Calculations on NaFeHf2O6 (Amm2) with LAK (remark: not the ground state; doubtful: it includes the strain energy of another functional's geometry) yield a ΔE_f of -2.86 eV atom⁻¹.